Computed values

When neutral H at an interstitial site (H$_\text{i}$) in TlSe-type InKS$_{2}$ (32-atom cell, from the pure elements) is calculated with hybrid DFT (HSE06) (remark: doubtful: it includes the strain energy of another functional's geometry), the defect formation energy is 2.5 eV. We ran DFT (PBEsol) on a neutral missing Ir atom (V$_\text{Ir}$) (13-fold site) in tetragonal Ti$_{2}$Ir$_{6}$B (titanium iridium boride) [P4/mmm] (36-atom cell, from the pure elements) and found that its defect formation energy is 1.3 eV. When neutral H at an interstitial site (H$_\text{i}$) in triclinic SnY$_{6}$P$_{2}$S$_{3}$ [P-1] (36-atom cell, from the pure elements) is calculated with DFT (PBEsol), the defect formation energy is 0.3 eV. When neutral C at an interstitial site (C$_\text{i}$) in hexagonal Sr$_{2}$NiCuAs$_{2}$ (strontium nickel copper arsenide) [P-6m2] (24-atom cell, from the pure elements) is calculated with DFT (LDA) (remark: doubtful: it includes the strain energy of another functional's geometry), the defect formation energy is 2.3 eV. When a neutral Ca self-interstitial (Ca$_\text{i}$) in tetragonal CaPt$_{3}$P (calcium platinum phosphide) [I4mm] (25-atom cell, from the pure elements) is calculated with TM (remark: doubtful: it includes the strain energy of another functional's geometry), the defect formation energy is 2.6 eV. When a neutral Mo vacancy in Zr2MoAu [P4/mmm] (32-atom cell, from the pure elements) is calculated with r2SCAN+SOC, the defect formation energy is 1.4 eV. When a neutral missing Se atom (V$_\text{Se}$) (next to 3 Bi and 3 Sr) in rhombohedral Sr$_{3}$Bi$_{2}$Se$_{6}$ (strontium bismuth selenide) [R-3m] (33-atom cell, from the pure elements) is calculated with r2SCAN+D4 (remark: doubtful: it includes the strain energy of another functional's geometry), the defect formation energy is 3.1 eV. When a neutral Hf-on-V antisite in Hf2V3Co [R-3m] (24-atom cell, from the pure elements) is calculated with hybrid DFT (HSE06) (remark: doubtful: it includes the strain energy of another functional's geometry), the defect formation energy is 1.0 eV.